{"compound": "2H-molybdenum ditelluride", "system": "Ar at an interstitial site", "method": "r2SCAN+rVV10", "remark": "this charge state isn't settled", "distance from the Ar atom to its nearest neighbour, Te (charge 0) [Å]": 2.94}